A complex of an arsenic substitutional on silicon and a vanadium substitutional on silicon in 4H-SiC (P63mc) (4H polytype, charge 0, spin 1, on the hexagonal site of Si and the quasi-cubic site of Si, about Cs symmetry, nucleus: Si with 4 C at 1.84 to 1.90 Å, 3.09 Å from the atom with the most spin, mean of 2 alike) was studied in DD-PBE0 on HSE06 geometries (remark: the isotropic part lacks core polarization), where its isotropic ²⁹Si hyperfine coupling a equals -15.7 MHz and its axial ²⁹Si hyperfine coupling b (A∥ = a + 2b) equals -0.84 MHz. Within PBEsol on HSE06 geometries, Au on Si's site next to interstitial Cr in diamond cubic Si (Fd-3m) (charge 0, spin 3/2, about C3v symmetry, nucleus: Si with 4 Si at 2.32 to 2.36 Å, 6.0 Å from the atom with the most spin, mean of 3 alike) (remark: may be spin-contaminated; sensitive to the k-mesh; the isotropic part lacks core polarization) is found to have an isotropic ²⁹Si hyperfine coupling a of 1.13 MHz and an axial ²⁹Si hyperfine coupling b (A∥ = a + 2b) of 0.50 MHz. Within PBEsol on HSE06 geometries, a complex of a boron substitutional on silicon and a magnesium substitutional on silicon in beta-Si3N4 (P63/m) (charge 0, spin 1/2, about C1 symmetry, nucleus: Si with 4 N at 1.70 to 1.85 Å, 1.85 Å from the atom with the most spin) (remark: the isotropic part lacks core polarization) is found to have an isotropic ²⁹Si hyperfine coupling a of 18.3 MHz and an axial ²⁹Si hyperfine coupling b (A∥ = a + 2b) of 0.54 MHz. A cadmium substitutional on silicon in alpha-quartz SiO2 (charge +1, spin 3/2, about C1 symmetry, nucleus: Si with 4 O at 1.59 to 1.67 Å, 4.01 Å from the atom with the most spin) was studied in PBEsol on HSE06 geometries (remark: a lower, rearranged state exists; the isotropic part lacks core polarization), where its isotropic ²⁹Si hyperfine coupling a equals 11.1 MHz and its axial ²⁹Si hyperfine coupling b (A∥ = a + 2b) equals -0.35 MHz. A complex of a phosphorus substitutional on silicon and a titanium substitutional on hafnium in tetragonal HfSiO4 (I41/amd) (charge -3, spin 1, about C1 symmetry, nucleus: Si with 4 O at 1.65 to 1.74 Å and 1 P at 2.33 Å, 3.53 Å from the atom with the most spin) was studied in DFT-HSE06 (remark: the isotropic part lacks core polarization), where its isotropic ²⁹Si hyperfine coupling a equals -5.53 MHz and its axial ²⁹Si hyperfine coupling b (A∥ = a + 2b) equals -0.36 MHz. Within DFT-HSE06, a scandium substitutional on silicon in sinoite (Si2N2O) (charge +1, spin 1, about C1 symmetry, nucleus: Si with 1 O at 1.61 Å and 3 N at 1.71 to 1.75 Å, 1.75 Å from the atom with the most spin) (remark: the isotropic part lacks core polarization) is found to have an isotropic ²⁹Si hyperfine coupling a of 14.1 MHz and an axial ²⁹Si hyperfine coupling b (A∥ = a + 2b) of -0.19 MHz. Within r2SCAN on HSE06 geometries, a zinc substitutional on silicon in zinc blende SiGe (an ordered alloy, charge -1, spin 1/2, about Cs symmetry, nucleus: Si with 4 Ge at 2.40 to 2.41 Å, 6.08 Å from the atom with the most spin) (remark: probably depends on the cell's size; the isotropic part lacks core polarization) is found to have an isotropic ²⁹Si hyperfine coupling a of -10.2 MHz and an axial ²⁹Si hyperfine coupling b (A∥ = a + 2b) of -3.43 MHz.